DFT results

Compound  System  Functional  Remark  NQCC C_Q for Ga-71 [MHz]  EFG asymmetry parameter η
amorphous InGaZnO4 (cooled at 3 K/ps)  Ga atom (bonded to 4 O and 1 H; to 4 O without the defect; 1.99 Å from the defect) at an O vacancy holding one H (charge -1; as H on metal; the missing O was bonded to 1 Ga and 3 Zn; nearest metals Zn at 2.0 Å, Ga at 2.0 Å, In at 2.1 Å, Zn at 2.8 Å and Ga at 2.9 Å)  DFT-r2SCAN  such values missed their lab check; a learned potential made the glass; metals trap two of the electrons, and in HSE06 such forms are almost never as stable as charge +1  24.7  0.54